DFT results

| crystal | space group | system | theory | remark | result | lab value |
|---|---|---|---|---|---|---|
| TiFe₆Si₆ (titanium iron silicide) | No. 191 | - | DFT (r2SCAN) | - | electronic DOS in a window of about ±0.4 eV centered on the Fermi energy 0.522 states/eV per atom; spin polarization ratio near the Fermi energy -5.66 %; highest spin magnetic moment among all atomic sites 2.133 Bohr magnetons | - |
| CuInF4 | R-3m | - | SevenNet-0 (machine-learned potential) | - | heat of formation -1.87 eV/atom | - |
| Mg2CdZnO4 | Cm | - | DFT (PBE) | - | unit-cell edge length a 12.26 Å; lattice constant b 3.367 Å; cell length c 5.864 Å; mass per unit volume 4.521 g/cc; mean nearest-neighbour distance 2.021 Å; β angle of the conventional unit cell 118.2 degrees | - |
| CdNi₂Br₆ (cadmium nickel bromide) | - | 2D sheet, +2% uniaxial strain in its plane, at right angles to a shortest lattice vector | DFT (PBEsol) | - | magnetic moment 0.44 Bohr magnetons per atom | - |
| intermetallic NbMoRu₂ | No. 123 | +1.5% biaxial strain in the (100) plane | PET-OMAD-S (machine-learned potential) | without LO-TO splitting | highest Γ-point phonon frequency 206 cm-1 | - |
| Sn5GeSi10 | P2 | - | PET-MAD-S 1.6 (machine-learned potential) | without LO-TO splitting | highest Γ-point phonon frequency 452 cm-1 | - |
| RuNiSi₂ (ruthenium nickel silicide) | No. 123 | at 6 GPa | DFT (r2SCAN) | - | electronic DOS in a window of about ±0.2 eV centered on the Fermi energy 0.276 states/eV per atom; mean Fermi velocity ⟨vF⟩ 5.310 10⁵ m/s | - |
| GeBiSbTe₄ | - | 2D sheet | DFT (PBE) | doubtful | VBM depth below vacuum 5.21 eV | - |
| Y₄InN₅ (yttrium indium nitride) | No. 166 | - | DFT (PBEsol) | - | directionally averaged hole effective mass (harmonic mean) 0.444 m₀ | - |
| intermetallic Fe₂CoPt | No. 63 | - | EAM (force field) | - | compression modulus 241 GPa | - |
| HgZn3S2Se2 | Cm | +0.75% uniaxial strain along [100] | DFT (r2SCAN) | - | maximum first-shell bond length around mercury 2.628 Å; mean lateral strain ε_lat -0.228 % | - |
| Ca2CrO2Cl2 | I4/mmm | - | DFT (PBE) | not the ground state; doubtful | electron effective mass m* 0.66 m₀ | - |
| SnGe₃Si₈ | No. 156 | -1.2% biaxial strain in the (0001) plane | GFN1-xTB (tight binding) | - | strain-induced change in total energy 3.385 meV/atom; mean biaxial stress (tension positive) -1.959 GPa | - |
| Ti₅W₃C₄ (titanium tungsten carbide) | No. 160 | - | vdW-DF-cx | - | electronic DOS in a window of about ±0.4 eV centered on the Fermi energy 0.667 states/eV per atom | - |
| NaHHf2O5 | Cm | - | r2SCAN+D3(BJ) | - | calculated Eg^dir 3.495 eV | - |
| Sc₂YAlO₆ (scandium yttrium aluminum oxide) | No. 8 | - | DFT (PBEsol) | doubtful | directionally averaged hole effective mass (harmonic mean) 1.196 m₀ | - |
| Ge₃Sn₂C₃ | No. 156 | - | DFT (PBEsol) | - | electronic DOS in a window of about ±0.2 eV centered on the Fermi energy 0.314 states/eV per atom | - |
| Ta3CoNi2C | Fd-3m | - | DFT (PBE) | - | unit-cell edge length a 11.32 Å | - |
| LaYSc₂O₆ (lanthanum yttrium scandium oxide) | No. 6 | - | SCAN | doubtful | directionally averaged hole effective mass (harmonic mean) 2.359 m₀ | - |
| Na₅LiS₆ (sodium lithium sulfide) | No. 38 | -2.25% biaxial strain in the (001) plane | DFT (LDA) | - | directionally averaged hole effective mass (harmonic mean) 0.892 m₀ | - |
| PtNiGe₂ (platinum nickel germanide) | No. 26 | -2.4% biaxial strain in the (001) plane | DFT (PBE) | - | unit-cell edge length a 3.519 Å; lattice constant b 5.922 Å; cell length c 5.747 Å; mass per unit volume 11.06 g/cc; mean nearest-neighbour distance 2.417 Å; minimum first-shell distance around Ge 2.393 Å | - |
| rock-salt PbSe | No. 225 | at 2 GPa | vdW-DF2 | - | calculated energy band gap 0.73 eV | PbSe (halite, Fm-3m) at ambient pressure: band gap 0.27 eV |
| ErGa2 | P6/mmm | -0.5% biaxial strain in the (10-10) plane | SCAN | - | magnetic moment 0.97 Bohr magnetons per atom | - |
| FeTe (iron telluride) | No. 63 | - | DFT (PBE) | - | magnetic moment 0.00 Bohr magnetons per atom | - |
| Bi₂Te₂S | No. 166 | - | r2SCAN+rVV10 | without LO-TO splitting | highest Γ-point phonon frequency 202 cm-1 | - |
| karrooite (MgTi2O5) | Cmcm | -2% biaxial strain in the (100) plane | DFT (r2SCAN) | - | strain-induced change in total energy 8.416 meV/atom; mean biaxial stress (tension positive) -5.742 GPa | - |
| PtPd2Ni | Pmm2 | - | DFT (LDA) | - | calculated energy band gap 0.00 eV | - |
| ordered Si₀.₃₇₅Ge₀.₆₂₅ | No. 215 | - | DFT (PBEsol) | - | heat of formation 0.02 eV/atom | - |
| ordered In₀.₆₂₅Ga₀.₃₇₅Se₀.₇₅S₀.₂₅ | No. 156 | +1.6% uniaxial strain along [0001] | PET-MAD-S 1.6+D3(BJ) (machine-learned potential) | - | strain-induced change in total energy 0.785 meV/atom; uniaxial stress (+ tensile, − compressive) 0.566 GPa | - |
| Bi2FeAlO6 | R3 | +2.4% uniaxial strain along [1-100] | hybrid DFT (HSE06) | not the ground state | magnetic moment 0.50 Bohr magnetons per atom | - |
| In2CuCl3 | P-3m1 | - | DFT (PBEsol) | - | heat of formation -0.58 eV/atom | - |
| ordered Mg₀.₅Zn₀.₅SiO₃ | No. 8 | +2% uniaxial strain along [010], other dimensions held | PET-OMat-S (machine-learned potential) | - | strain-induced change in total energy 4.422 meV/atom; uniaxial stress (+ tensile, − compressive) 6.496 GPa | - |